* BaCo2Si (Pmmn): BLYP net spin moment 0.56 μB/atom
* ScInGaTiO6 (R3, no. 146), with the lattice vectors of ScInGaCrO6: r2SCAN meta-GGA nearest-neighbor distance averaged over all atoms 1.981 Å, ⟨dNN⟩ (Ti site, 6-fold coordination) 2.037 Å
* VHg (P21/m): WC DOS near EF (about ±0.2 eV) 1.033 states/eV per atom, Fermi-surface average of vF 2.737 10⁵ m/s
* Zr2Ta2NbCo (C2/m): DFT-LDA calculated band gap 0.00 eV